Computed values

1. hafnium diselenide (P-3m1): a calculation of effective masses (r2SCAN on HSE06+D3's structure, without spin-orbit coupling) absolute VBM offset between spin channels 0.00 eV